Computed values

When ordered ZnS$_{0.6}$Te$_{0.4}$ [#5] is calculated with r²SCAN, the heat of formation is -0.78 eV atom⁻¹.
When delta′-Ti$_2$N ((100) plane strained biaxially by -3%) is calculated with PBEsol+DMFT, the largest local d moment surviving at long times in the paramagnet is 0.097 μ_B, the max. d-shell μ$_{inst}$ is 1.568 μ_B and the mass enhancement factor is 1.189.
When Hf2SSe2Te [P3m1] is calculated with rVV10, the N(E) within ~0.2 eV of E$_F$ is 0.230 states/eV per atom.
We ran r²SCAN on Ca$_2$La$_2$CuAgP$_4$ [#8] and found that its D$_{calc}$ is 4.427 g/cm^3, its mean nearest-neighbor separation is 2.707 Å, its unit-cell parameter a is 17.14 Å, its unit cell dimension b is 4.270 Å, its unit-cell edge length c is 7.415 Å and its ∠(a, c) of the conventional cell is 115.5 deg.